Computed values

crystal, space group, case, functional, remark, result, measured
cubic CsCdCl3, Pm-3m, "neutral Cd vacancy, 40-atom cell, from the pure elements", r2SCAN meta-GGA, -, formation enthalpy 5.59 eV, -
Au2Cu13, P-1, "silver-on-gold substitution, sublattice concentration 1/4", r2SCAN meta-GGA, -, a-axis length 5.763 Å; unit-cell edge length b 5.820 Å; unit-cell parameter c 6.367 Å; mean dopant-site bond length (CN = 12) 2.638 Å; lattice volume change on a per-atom basis -0.184 %, -
Pd2Ta, Fmmm, -, HISS, -, calculated energy band gap 0.00 eV, -
Lu2O2S, P-3m1, "neutral S vacancy, 30-atom cell, from the pure elements", DFT (PBEsol), -, formation enthalpy 4.61 eV, -
CGe15, P1, "neutral germanium vacancy (site 11 of 15), 32-atom supercell, C-rich conditions", DFT-LDA, doubtful: it includes the strain energy of another functional's geometry, formation enthalpy 2.57 eV, -
Ga3LaNi, I-4m2, -, HISS+SOC, -, calculated energy band gap 0.00 eV, -
AgHf2Ta, Ama2, -, r2SCAN+SOC, doubtful: it includes the strain energy of another functional's geometry, enthalpy of formation 0.13 eV/atom, -
Co4NiPt4, I4/mmm, -, PET-OMat-S (machine-learned potential), -, G_VRH 85.68 GPa; E_Hill 221.2 GPa; elastic constant C11 308.1 GPa; elastic constant C12 92.46 GPa; elastic constant C13 138.1 GPa; elastic constant C33 237.3 GPa, -
AlO3V, P2_1/m, "(100) facet, 9.8 Å thick layer", HSE06 hybrid DFT, not the ground state, ionization potential (IP) 6.13 eV, -
Fe4Ni, R-3m, "(10-11) facet, 6.3 Å thick layer", MACE-MPA-0 (machine-learned potential), -, E_surf 2.29 J m⁻², -
Al2S3, C2/m, "(100) facet, 14.9 Å thick layer", HSE12, -, calculated energy band gap 3.04 eV, bulk Al2S3 (wurtzite): band gap = 4.1 eV (298 K)
ScPd2In7, I4/mmm, -, r2SCAN+SOC, doubtful: it includes the strain energy of another functional's geometry, enthalpy of formation -0.47 eV/atom, -
Al8HfMn4Sc, P4/mmm, -, MACE-MPA-0 (machine-learned potential), -, transverse sound velocity v_t of the polycrystalline aggregate 3.786 km s⁻¹; elastic-constant Debye temperature T_D 504.1 K, -
Ba3CoO9Ta2, P-3m1, "tungsten-on-tantalum substitution, sublattice concentration 1/4", r2SCAN meta-GGA, -, a-axis length 5.767 Å; unit-cell parameter c 7.105 Å; mean dopant-site bond length (CN = 6) 1.952 Å; lattice volume change on a per-atom basis -0.247 %, -
AgScSeSrTe2, Cmc2_1, -, DFT (PBEsol), -, average volume per atom 26.6 Å^3/atom, -
BiTi2, I4/mmm, "tin-on-bismuth substitution, sublattice concentration 1/10", HSE06 hybrid DFT, doubtful: it includes the strain energy of another functional's geometry, energy of substitution -0.29 eV, -